GGA-PBE predicts that lacunar spinel Mo₄GaS₈ (#216) (remark: doubtful: the run may have ended in a false, metastable or unconverged electronic or spin state) has a magnetization M of 0.04 μB per atom. SCAN gives BiCoO₂S (#25) (under 4.5 GPa pressure) a magnetization M of 0.00 μB per atom. GGA-PBE predicts that Re₂FeCu (#25) (uniaxially strained by -2.4% along [001]) has a magnetization M of 0.34 μB per atom. GGA-PBE predicts that Ba₄AlFeNb₂O₁₂ (#38) (uniaxially strained by +4.5% along [010]) has a magnetization M of 0.25 μB per atom. GGA-PBE gives VZr (#221) (uniaxially strained by +1.2% along [001]) a magnetization M of 0.00 μB per atom. PBEsol+U predicts that CsCrP₂Se₇ (#5) has a magnetization M of 0.27 μB per atom. GGA-PBEsol predicts that a 2D sheet of SnNiBr₄ (constrained to the CoNiBr₄ lattice) (remark: doubtful) has a magnetization M of 0.31 μB per atom. GGA-PBEsol predicts that PtMn (P4/mmm) (+4.5% shear strain between [100] and [001]) has a magnetization M of 0.00 μB per atom. GGA-PBEsol gives Ce₂RuFeSi₂ (#115) a magnetization M of 0.09 μB per atom. AM05+U predicts that DyPtBi (#216) (-1% equibiaxial strain in (001)) (remark: doubtful: the cells may be in different spin or electronic states, so their differences needn't come from the stated change) has a magnetization M of 1.56 μB per atom. GGA-PBE predicts that Ti₃VO₈ (#115) (uniaxially strained by +3% along [001], zero transverse strain) has a magnetization M of 0.08 μB per atom. BLYP predicts that Sr₂CoMnO₅ (#123) (uniaxially strained by +1.2% along [001]) has a magnetization M of 0.61 μB per atom. GGA-PBEsol gives NiAs-type CrSb (ferromagnetic) a magnetization M of 1.30 μB per atom. optB86b-vdW gives VSeS (#187) a magnetization M of 0.27 μB per atom. r²SCAN gives BaHfV₂O₇ (#74) a magnetization M of 0.18 μB per atom. GGA-PBEsol gives Cd₃Mn₂Te₅ (#166) (ferromagnetic) a magnetization M of 0.90 μB per atom. GGA-PBEsol gives LiNbO3-type TiFeO₃ (constrained to the ScFeO₃ lattice) (remark: doubtful) a magnetization M of 0.80 μB per atom. GGA-PBE predicts that tapiolite-(Mn) (MnTa₂O₆) (constrained to the MgTa₂O₆ lattice) has a magnetization M of 0.56 μB per atom. WC predicts that NiAuCo2In2 (P3m1) has a magnetization M of 0.30 μB per atom. rSCAN gives PdCo3 (R-3m) a magnetization M of 1.51 μB per atom. GGA-PBE predicts that CoPd₂Fe (#123) has a magnetization M of 1.39 μB per atom. GGA-PBE predicts that NiAu (#166) (-3% equibiaxial strain in (0001)) has a magnetization M of 0.20 μB per atom. HSEsol gives Mn₂ZnTe₃ (#164) a magnetization M of 1.59 μB per atom. LDA predicts that MnZn (#221) has a magnetization M of 1.32 μB per atom. GGA-PBEsol predicts that L12 MnZn3 (Pm-3m) (spins alternating (111) planes) has a magnetization M of 0.00 μB per atom. GGA-PBE gives MoRhCo2 (P3m1) a magnetization M of 0.77 μB per atom. GGA-PBE predicts that Co₆BGe₄ (#194) has a magnetization M of 0.00 μB per atom. GGA-PBEsol predicts that Be₁₂V (#139) (-1% equibiaxial strain in (001)) has a magnetization M of 0.02 μB per atom. r2SCAN+rVV10 gives Ba₂ZrRuO₆ (#123) (constrained to the Sr₂ZrRuO₆ lattice) a magnetization M of 0.21 μB per atom. GGA-PBE gives a 2D sheet of CoCl₂ (uniaxial strain of +1.5% parallel to the shortest primitive vector) a magnetization M of 1.00 μB per atom. HSE gives VBrCl (#8) a magnetization M of 0.00 μB per atom. GGA-PBE gives VNiAs (#216) (constrained to the VNiSb lattice) a magnetization M of 0.67 μB per atom.